{"formula": "Cu₃Ru₂Y", "sg": "P6/mmm", "xc": "PBEsol", "density of states within about 0.2 eV of the Fermi energy [states/eV per atom]": 0.860, "G_VRH [GPa]": 63.88, "E_VRH [GPa]": 169.6, "elastic stiffness c11 [GPa]": 234.5, "elastic stiffness c12 [GPa]": 139.5, "elastic stiffness c13 [GPa]": 104.0}
{"formula": "MnOZr₃", "sg": "Cmcm", "xc": "PBEsol", "density of states within about 0.2 eV of the Fermi energy [states/eV per atom]": 0.705, "G_VRH [GPa]": 86.52, "E_VRH [GPa]": 221.5, "νH": 0.280, "polycrystalline longitudinal sound velocity [km/s]": 6.232, "transverse elastic wave velocity in the polycrystal [km/s]": 3.444}
{"formula": "O₅TiW", "sg": "Amm2", "case": "-3% biaxial strain in the (010) plane", "xc": "LAK", "density of states within about 0.2 eV of the Fermi energy [states/eV per atom]": 0.066}
{"formula": "Li₂NaO₄W", "sg": "I-42m", "xc": "r2SCAN", "density of states within about 0.2 eV of the Fermi energy [states/eV per atom]": 0.532}
{"formula": "Cu₃FePd₃Pt", "sg": "Pmm2", "xc": "r2SCAN", "density of states within about 0.2 eV of the Fermi energy [states/eV per atom]": 0.438, "spin polarization P close to the Fermi level [%]": -16.77, "largest local magnetic moment (spin contribution) [Bohr magnetons]": 3.408}
{"formula": "FeBSi", "sg": "C2/m", "xc": "PBEsol", "density of states within about 0.2 eV of the Fermi energy [states/eV per atom]": 0.324, "spin polarization P close to the Fermi level [%]": -54.87, "largest local magnetic moment (spin contribution) [Bohr magnetons]": 0.584}
{"formula": "bcc silver", "xc": "r2SCAN", "density of states within about 0.2 eV of the Fermi energy [states/eV per atom]": 0.271, "⟨vF⟩ [10⁵ m/s]": 14.43, "elastic stiffness c11 [GPa]": 94.43, "elastic stiffness c12 [GPa]": 103.9, "elastic stiffness c44 [GPa]": 57.08}
{"formula": "ErSeI", "sg": "Pmmn", "case": "+1% biaxial strain in the (001) plane", "xc": "rVV10", "remark": "not the ground state", "density of states within about 0.2 eV of the Fermi energy [states/eV per atom]": 1.708, "spin polarization P close to the Fermi level [%]": -82.42, "largest local magnetic moment (spin contribution) [Bohr magnetons]": 2.761, "E(ε) − E(0) [meV atom⁻¹]": 1.633, "mean in-plane normal stress in the tension-positive convention [GPa]": 0.656}
{"formula": "BaCa₃Sr₂", "sg": "P4/mmm", "case": "+2% biaxial strain in the (100) plane", "xc": "AM05", "density of states within about 0.2 eV of the Fermi energy [states/eV per atom]": 1.581}
{"formula": "diiron silicide", "sg": "P-3m1", "case": "-0.5% biaxial strain in the (0001) plane", "xc": "LDA", "density of states within about 0.2 eV of the Fermi energy [states/eV per atom]": 0.646, "spin polarization P close to the Fermi level [%]": 38.39, "largest local magnetic moment (spin contribution) [Bohr magnetons]": 2.367, "magnetocrystalline anisotropy energy (positive for an easy axis) [meV atom⁻¹]": -0.044, "magnetocrystalline anisotropy energy density (positive for an easy axis) [MJ/m³]": -0.698, "local orbital moment on the most magnetic species [Bohr magnetons]": 0.013}
{"formula": "Ge3Bi4", "sg": "P-43m", "case": "at 2 GPa", "xc": "PBEsol", "density of states within about 0.2 eV of the Fermi energy [states/eV per atom]": 0.189}
{"formula": "Ga₃Ni₂Ti₃", "sg": "P-62m", "case": "on the lattice of Ti3Ru2Ga3", "xc": "PBEsol", "density of states within about 0.2 eV of the Fermi energy [states/eV per atom]": 0.913}
{"formula": "Pd₆SbY", "sg": "P4/mmm", "case": "+2.4% uniaxial strain along [001]", "xc": "optB88-vdW", "density of states within about 0.2 eV of the Fermi energy [states/eV per atom]": 0.449}
{"formula": "Lu3Si7", "sg": "Cmmm", "xc": "r2SCAN+SOC", "density of states within about 0.2 eV of the Fermi energy [states/eV per atom]": 0.215}
{"formula": "Al₄Co₅Ti", "sg": "P4/mmm", "case": "+1% uniaxial strain along [110]", "xc": "r2SCAN", "density of states within about 0.2 eV of the Fermi energy [states/eV per atom]": 0.520, "spin polarization P close to the Fermi level [%]": 17.91, "largest local magnetic moment (spin contribution) [Bohr magnetons]": 0.544}
{"formula": "Al₂Co₂Ge", "sg": "P-3m1", "xc": "HSE12s", "density of states within about 0.2 eV of the Fermi energy [states/eV per atom]": 0.404}
{"formula": "AgAlCuPt", "sg": "Pmmm", "case": "+2.25% shear strain between [010] and [100]", "xc": "WC", "density of states within about 0.2 eV of the Fermi energy [states/eV per atom]": 0.377, "⟨vF⟩ [10⁵ m/s]": 6.983}
{"formula": "Au₂In", "sg": "P6₃/mmc", "xc": "HSE06", "density of states within about 0.2 eV of the Fermi energy [states/eV per atom]": 0.192}
{"formula": "GaInNb₂Pd₄", "sg": "Pmmm", "case": "+4.5% shear strain between [001] and [100]", "xc": "r2SCAN", "density of states within about 0.2 eV of the Fermi energy [states/eV per atom]": 0.614, "E(ε) − E(0) [meV atom⁻¹]": 9.254, "τ_shear [GPa]": 4.081}
{"formula": "Se₂Te₄Zr₃", "sg": "P-3m1", "case": "-1.5% biaxial strain in the (0001) plane", "xc": "r2SCAN+D3(BJ)", "density of states within about 0.2 eV of the Fermi energy [states/eV per atom]": 0.256, "E(ε) − E(0) [meV atom⁻¹]": 4.099, "mean in-plane normal stress in the tension-positive convention [GPa]": -1.420}
{"formula": "CoMoTa", "sg": "P3m1", "xc": "LDA", "density of states within about 0.2 eV of the Fermi energy [states/eV per atom]": 1.169, "⟨vF⟩ [10⁵ m/s]": 3.309, "spin polarization P close to the Fermi level [%]": -11.93, "largest local magnetic moment (spin contribution) [Bohr magnetons]": 0.667}
{"formula": "Sc3HfCd4", "sg": "P4/mmm", "xc": "HSE06", "density of states within about 0.2 eV of the Fermi energy [states/eV per atom]": 0.579, "G_VRH [GPa]": 37.78, "E_VRH [GPa]": 97.69, "elastic stiffness c11 [GPa]": 97.36, "elastic stiffness c12 [GPa]": 71.25, "elastic stiffness c13 [GPa]": 67.85}
{"formula": "AsCo₅Ga", "sg": "P4/mmm", "xc": "r2SCAN", "density of states within about 0.2 eV of the Fermi energy [states/eV per atom]": 0.895, "spin polarization P close to the Fermi level [%]": -48.66, "largest local magnetic moment (spin contribution) [Bohr magnetons]": 2.031}
{"formula": "CuS₄Zn₃", "sg": "P-43m", "case": "+1% uniaxial strain along [111]", "xc": "HSE06", "density of states within about 0.2 eV of the Fermi energy [states/eV per atom]": 0.452}
{"formula": "Sb₄SeTe₅", "sg": "Imm2", "case": "at 4.5 GPa", "xc": "PBEsol", "remark": "doubtful: it relaxed to a cell whose proportions differ from the given one's by over 8%", "density of states within about 0.2 eV of the Fermi energy [states/eV per atom]": 0.558}
{"formula": "GdC2", "sg": "C2/c", "xc": "r2SCAN", "density of states within about 0.2 eV of the Fermi energy [states/eV per atom]": 0.280, "spin polarization P close to the Fermi level [%]": -9.30, "G_VRH [GPa]": 45.16, "E_VRH [GPa]": 117.5, "largest local magnetic moment (spin contribution) [Bohr magnetons]": 6.951, "νH": 0.300}
{"formula": "BIn₃P₄", "sg": "Imm2", "case": "-1.2% biaxial strain in the (001) plane", "xc": "r2SCAN", "density of states within about 0.2 eV of the Fermi energy [states/eV per atom]": 0.068, "E(ε) − E(0) [meV atom⁻¹]": 2.058, "mean in-plane normal stress in the tension-positive convention [GPa]": -1.091}
{"formula": "ruthenium monoboride", "sg": "P-6m2", "case": "at 6 GPa", "xc": "rSCAN", "density of states within about 0.2 eV of the Fermi energy [states/eV per atom]": 0.261, "⟨vF⟩ [10⁵ m/s]": 7.029}
{"formula": "Ca₃LaSe₄", "sg": "Cmmm", "case": "-0.75% uniaxial strain along [010]", "xc": "r2SCAN", "density of states within about 0.2 eV of the Fermi energy [states/eV per atom]": 0.273, "E(ε) − E(0) [meV atom⁻¹]": 0.636, "uniaxial stress σ (positive in tension) [GPa]": -0.970}
{"formula": "O₂SnV", "sg": "R-3m", "xc": "PBEsol", "density of states within about 0.2 eV of the Fermi energy [states/eV per atom]": 0.966, "⟨vF⟩ [10⁵ m/s]": 2.064, "spin polarization P close to the Fermi level [%]": 90.14, "largest local magnetic moment (spin contribution) [Bohr magnetons]": 1.514}
{"formula": "Li2MoF6", "sg": "P312", "xc": "OFR2", "density of states within about 0.2 eV of the Fermi energy [states/eV per atom]": 0.847, "spin polarization P close to the Fermi level [%]": 100, "largest local magnetic moment (spin contribution) [Bohr magnetons]": 1.699}
{"formula": "Pd₄RhZn₅", "sg": "P4/mmm", "xc": "PBEsol", "density of states within about 0.2 eV of the Fermi energy [states/eV per atom]": 0.272}